Calculated properties

the aqueous oxidation of the Ge-Si bond of GeH2-Si on an edge of a ten-atom cage cut from silicon and capped with H, as on a (100) face, with Si elsewhere (a cluster model of SiGe) by peracetic acid (3 more waters included explicitly, 1 mol dm⁻³ etchant, oxidation proceeds stepwise) was studied in r²SCAN-D4/SMD//B3LYP-D4 (remark: this method missed its lab check), where its Gibbs energy change ΔG for forming the prereaction complex from the separated reactants at 25 °C equals 25.3 kJ mol⁻¹, its Gibbs free energy change at 25 °C from the separated reactants to transition state 1 (Si-O bond-forming step) equals 91.8 kJ mol⁻¹, its free energy of the intermediate before bond cleavage with respect to the isolated reactants at 25 °C equals 89.0 kJ mol⁻¹, its Gibbs energy of the second transition state relative to the separated reactants (Ge-O forms, Ge-Si breaks, O-O breaks and H transfer, 25 °C) equals 81.2 kJ/mol and its Gibbs free energy change from the separated reactants to the product complex at 25 °C equals -362.5 kJ mol⁻¹. Within r²SCAN molecular dynamics, one impact of a neutral 5 eV O atom on clean TiN(100) (normal incidence, aimed 0.1 Å from the highest Ti atom, along a line passing 0.10 Å from Ti 0.2 Å below the top and 0.10 Å from N 2.2 Å below the top, slab at 0 K, depths measured down from the host's highest atom, negative above it) (remark: the total energy wasn't well conserved; one trajectory, not a mean) is found to have a ΔE_pot at 1.1 fs of -0.34 eV, a ΔE_pot at 8.7 fs of -1.62 eV, a ΔE_pot at 15.4 fs of -4.40 eV, a ΔE_pot at 22.5 fs of 4.39 eV, a ΔE_pot at 25.3 fs of -2.13 eV and a ΔE_pot at 33.6 fs of -1.55 eV. Within PBEsol on HSE06 geometries, the Ga–S complex (Ga_Si–S_C) in 4H-SiC (space group P63mc, no. 186) (4H polytype, charge 0, spin 1/2, on the hexagonal site of C and the hexagonal site of Si, about C1 symmetry, nucleus: Si with 3 C at 1.84 Å and 1 S at 2.17 Å, 3.62 Å from the atom with the most spin) (remark: may not be the lowest state of this charge; the cell is far too small for this state; sensitive to the k-mesh; the isotropic part lacks core polarization) is found to have a Fermi-contact hyperfine coupling a for silicon-29 of -9.04 MHz and a silicon-29 dipolar hyperfine coupling constant (A∥ − A_iso)/2 of -7.27 MHz. the dissociation of adsorbed CH2CHCHCH2 into adsorbed CH2CHCHCH and H on Rh(100) was studied in harmonic transition-state theory on optB88-vdW//rev-vdW-DF2 (remark: the same calculation in rev-vdW-DF2 missed its lab check on barriers), where its log10(k1/s⁻¹), forward step, T = 200 °C equals 7.5, its log10(k1/s⁻¹), forward step, T = 300 °C equals 8.4, its log10(k1/s⁻¹), forward step, T = 400 °C equals 9.1, its log10(k_rev/s⁻¹) at 300 °C, per site at unit coverages equals 8.2 and its log10 of the reaction probability per incident gas molecule at 300 °C equals 0.0. the reaction HfCpCl3* → HfCpCl2* + Cl* on Si-terminated HfSi(210) (axes b < c < a) was studied in harmonic transition-state theory on r²SCAN+rVV10//rev-vdW-DF2 (remark: the same calculation in rev-vdW-DF2 missed its lab check on barriers), where its log10(k1/s⁻¹), forward step, T = 200 °C equals 8.1, its log10(k1/s⁻¹), forward step, T = 300 °C equals 8.9, its log10(k1/s⁻¹), forward step, T = 400 °C equals 9.5, its log10(k_rev/s⁻¹) at 300 °C, per site at unit coverages equals 4.7 and its log10 of the reaction probability per incident gas molecule at 300 °C equals 0.0. The Hf–Mg complex (Hf_Al–Mg_Al) in theta-Al2O3 (charge +1, spin 1/2, on the Al site with 6 O at a mean 1.93 Å and the Al site with 6 O at a mean 1.93 Å, about C1 symmetry, nucleus: O with 3 Al at 1.76 to 1.89 Å, 2.93 Å from the atom with the most spin) was studied in HSE06 (remark: HSE06, which gave the structure, may spread the hole too far), where its p contribution to the site's PAW-sphere spin magnetisation equals 0.034 electrons. a single zinc atom on the (0001) face of titanium was studied in transition-state theory on RPBE with PBEsol's prefactor (remark: the same calculation in r2SCAN+rVV10 missed its lab check on barriers), where its site-to-site jump frequency per path along the easiest direction at 25 °C equals 5.3e+10 s⁻¹ and its site-to-site jump frequency per path along the easiest direction at 100 °C equals 1.1e+11 s⁻¹. Within rev-vdW-DF2, the reaction Cu(hfac)(vtms)* → Cu(vtms)* + hfac* on Al/Cu-terminated θ-CuAl2(101) (hfac: hexafluoroacetylacetonate, vtms: vinyltrimethylsilane, SiC5H12) (remark: this method missed its lab check) is found to have a forward barrier Ea,fwd, referenced to the adsorbed reactant of 0.07 eV and an ETS − E(gas-phase reactant) of -2.08 eV. Within rev-vdW-DF2//r²SCAN+rVV10, the ligand transfer O* + WOF4 → O-WOF3* + F*, which hands F to a top Hf atom (originally bonded to 6 O) on uncovered monoclinic HfO2 (-111) (in-plane supercell area: 1.31 nm2) (remark: not checked against measurements; the ligand ends on another atom) is found to have an energy of reaction at the most stable site found, referenced to the separated reactants of -2.60 eV. a single interstitial Re atom in a-Ru50Zr50 (starting positions at the largest voids, after relaxation, mean over sites) was studied in RPBE on r²SCAN geometries (remark: not checked against measurements; a learned potential made the glass), where its insertion energy relative to bulk Re equals 0.75 eV and its transition-state solution energy for the easiest hop, relative to bulk rhenium equals 1.74 eV. Within PBEsol, interstitial Na in wurtzite ZnO (space group P63mc) (charge +1) is found to have a Na–O interatomic distance (3 closest O neighbours) of 2.14 angstrom, a radial force constant kr between Na and each of its 3 nearest O neighbours of 4.2 eV/Å², a Na–Zn interatomic distance (3 closest Zn neighbours) of 2.35 angstrom, a radial force constant kr between Na and each of its 3 nearest Zn neighbours of 5.0 eV/Å², a d(Na–O) for the 4th–6th nearest O atoms of 2.36 angstrom and a Na–O stretching force constant for the 4th to 6th nearest O atoms of 0.9 eV/Å². The band of the antisymmetric C-H stretch of CH3 bonded to N (the highest in wavenumber of 3 such; one mode per cell) at the reacting site after the step Hf(NMe2)4 → Hf(NMe2)3* + NMe2* on clean AlN(10-10) (slab model with a cell area of 0.9 nm²) was studied in PBEsol (remark: not checked against measurements; the product may have lower forms; rough, from few k-points), where its infrared band strength per cell, summed over the two in-plane axes equals 36 km/mol. Within PBEsol on HSE06 geometries, the Al–W complex (Al_Zr–W_Hf) in HfZrO4 (space group Pc, no. 7) (polar orthorhombic phase, Hf and Zr in alternate (001) planes, charge +2, spin 1/2, about C1 symmetry, nucleus: Zr with 7 O at 2.06 to 2.30 Å, 3.64 Å from the atom with the most spin) is found to have a CQ(⁹¹Zr) of -16.9 MHz and an integrated spin magnetization in the atom's Voronoi volume of 0.000 electrons. Ti-doped ZnO (P63mc, 6.25% of Zn sites substituted, 2.6×10²¹ cm⁻³) (q = 0 dopants in a periodic supercell, undoped-host r2SCAN lattice parameters, site symmetry Cs, scalar-relativistic) was studied in r2SCAN (remark: not checked against measurements; another form is close in energy, and other methods may prefer it), where its mean energy of the minority-spin Ti d level in the conduction band relative to the VBM equals 4.08 eV, its E_min − E_VBM of the minority-spin Ti d level in the conduction band equals 3.83 eV, its upper band edge of the Ti d level (minority spin) in the CB above the VB edge equals 4.18 eV, its fractional occupation of the conduction-band Ti d level in the minority spin channel equals 0.0 % and its Ti projection of the minority-spin Ti d-like band in the CB equals 76 %. Ta(NMe2)5 adsorbed on hydroxylated hexagonal La2O3(0001), with 10.0 OH per nm² (intact molecule, surface coverage 0.83 nm^-2) was studied in r²SCAN+rVV10 (remark: not checked against measurements; one of several forms of this termination; the surface is metastable, as it has a lower form; a bond of the surface opens), where its adsorption energy (negative if bound) equals -1.39 eV. Within PBEsol, Ni (space group Fm-3m, no. 225) (under [100] uniaxial tensile stress) (remark: past the first instability in PBEsol) is found to have a lateral strain ε_lat parallel to [010] at 30% axial extension of -5.9 %, a lateral strain ε_lat parallel to [010] at 32.5% axial extension of -6.2 %, a lateral strain ε_lat parallel to [010] at 35% axial extension of -6.3 %, a lateral strain ε_lat parallel to [010] at 37.5% axial extension of -6.5 %, a lateral strain ε_lat parallel to [010] at 40% axial extension of -6.7 % and a lateral strain ε_lat parallel to [010] at 42.5% axial extension of -6.9 %.